Computed values

Hg4Zn3Cd3S6Te4 (space group Cm) by HSE06 (remark: doubtful: it includes the strain energy of another functional's geometry) -> enthalpy of mixing ΔH_mix from the R3m end members Hg2Cd3S3Te2 and Hg2Zn3S3Te2 1.647 meV/atom
Hg4Zn5CdS6Te4 (space group Cm) by PBEsol -> enthalpy of mixing ΔH_mix from the R3m end members Hg2Cd3S3Te2 and Hg2Zn3S3Te2 -2.046 meV/atom